DFT results

HSE run on KGeNO in Pca2₁, (1 0 0)-oriented surface, t_film = 14.4 Å finished: calculated VBM–CBM gap = 3.73 eV
r²SCAN run on GeO, sheet finished: IP = 6.06 eV